With BLYP, we obtain for Ta3Al3C5 (P63/mmc) (remark: doubtful: it includes the strain energy of another functional's geometry) an E_f of -0.45 eV atom⁻¹.
Calculations on rock-salt cadmium sulphide (input structure: Pmmn, No. 59) with r2SCAN+rVV10 (remark: doubtful: it includes the strain energy of another functional's geometry) yield an E_f of -0.77 eV atom⁻¹. Experimentally, CdS (hexagonal, P63mc) has a formation enthalpy of -0.839 eV/atom.
Calculations on MgCd5Se5Te (Cm) with PET-MAD-S 1.6 (machine-learned potential) yield an E_f of -0.84 eV atom⁻¹.
Calculations on VWCN (Pmn21) with DFT (PBE) (remark: doubtful: it includes the strain energy of another functional's geometry) yield an E_f of -0.56 eV atom⁻¹.
With DFT (PBEsol), we obtain for As3SbSe3Te3 (Cm) an E_f of -0.08 eV atom⁻¹.
Calculations on BaLi2Se2 (I4/mmm) with DFT-LDA yield an E_f of -1.69 eV atom⁻¹.
With DFT (PBEsol), we obtain for Mg5Zn3Se6Te2 (P1) (P1 ordered phase, 58% dissimilar pairs) (remark: doubtful: it includes the strain energy of another functional's geometry) an E_f of -0.90 eV atom⁻¹.
Calculations on Ba2ZrSnO6 (P4/mmm) with LAK (remark: doubtful: it includes the strain energy of another functional's geometry) yield an E_f of -3.10 eV atom⁻¹.
With DFT-LDA, we obtain for Co3Ni3GeSi2 (Pm) (remark: doubtful: it includes the strain energy of another functional's geometry) an E_f of -0.42 eV atom⁻¹.
Calculations on Rb2KNiF5 (P4/mbm) with PBE+U yield an E_f of -2.58 eV atom⁻¹.
Calculations on Mg2ZrSnO6 (P4/mmm) with SCAN (remark: doubtful: it includes the strain energy of another functional's geometry) yield an E_f of -2.26 eV atom⁻¹.
With DFT (PBEsol), we obtain for TaC (tantalum monocarbide) (P63/mmc) (starting model isostructural with NiAs) an E_f of -0.30 eV atom⁻¹. Experiment gives TaC (Fm-3m) a formation enthalpy of -144.1 kJ/mol (298 K).
Calculations on CoPt3Ni2Si3 (I-4m2) with DFT (PBEsol) yield an E_f of -0.20 eV atom⁻¹.
Calculations on RbPt2S3 (R-3m) with rSCAN (remark: doubtful: it includes the strain energy of another functional's geometry) yield an E_f of -0.81 eV atom⁻¹.
Calculations on CoPtNi (I4mm) with r2SCAN meta-GGA yield an E_f of -0.08 eV atom⁻¹.
Calculations on Mg2CdZn3O6 (Cm) with r2SCAN meta-GGA yield an E_f of -1.95 eV atom⁻¹.